According to r2SCAN+U, LiFeAsO4 (Pc) has a density ρ of 3.58 g/cc and an energy above the convex hull of competing phases of 46 meV per atom.
At the r²SCAN level, Sr2YSnN3 (P21/m) shows an enthalpy of formation of -0.92 eV/atom.
According to r²SCAN, CaSiAs2S6 (Cm) has an enthalpy of formation of -0.72 eV/atom.
According to r²SCAN, LaMgNiN3 (P4mm) (remark: the magnetic order is undecided) has a largest atom-resolved magnetic moment of 0.85 Bohr magnetons, a saturation magnetic polarisation J_s of 0.11 T, an unsigned degree of spin polarisation at E_F of 100 % and an energetic preference for ferromagnetism over the lowest-lying alternative ordering of 0.0 meV per magnetic atom.
According to r²SCAN, Ba2SnMo2N4 (P21) has a density ρ of 5.66 g/cc, an energy above the convex hull of competing phases of 181 meV per atom, a cohesive energy (E_coh) of 4.84 eV/atom and a DOS(E_F) of 0.58 per eV per atom.
At the r2SCAN+rVV10 level, Ga2Ge2O4(CO3)2(O2) (C2, no. 5) shows a volume of 13.1 Å³/atom.
At the r²SCAN level, BeTa2O6 (R32, no. 155) shows a K_0 of 164 GPa.
According to r²SCAN, KCN (P4/mmm) has a density ρ of 1.94 g/cc, an energy above the convex hull of competing phases of 149 meV per atom and a cohesive energy (E_coh) of 4.77 eV/atom. Measurements on KCN (cubic, Fm-3m) find a density of 1.52 g/cm³.
At the r²SCAN level, Sr5P2O2 (P4/nmm, no. 129) shows an enthalpy of formation of -1.99 eV/atom.
According to r²SCAN, Fe2B3 (P21/m) has a density ρ of 6.17 g/cc, an energy above the convex hull of competing phases of 57 meV per atom, a cohesive energy (E_coh) of 5.74 eV/atom and a DOS(E_F) of 0.38 per eV per atom.
According to r²SCAN, Rb3Ba7Ni5Ir5O30 (R3m, no. 160) has an enthalpy of formation of -1.69 eV/atom.
At the r2SCAN+U+rVV10 level, MnPdF4 (R-3) shows a theoretical lowest direct bandgap of 1.36 eV.
At the r²SCAN level, HfTaBC (Cmcm, no. 63) shows an elastic shear modulus of 178 GPa and a Young modulus of 437 GPa.
At the r2SCAN+rVV10 level, HgZn2O3 (Pc) shows a volume of 12.9 Å³/atom.
According to r²SCAN, CaAg4MgO4 (P-1, no. 2) has an enthalpy of formation of -1.23 eV/atom.
According to r2SCAN+U, Ba2NiPdO5 (C2/m, no. 12) has a magnetic moment of 0.00 Bohr magnetons per atom.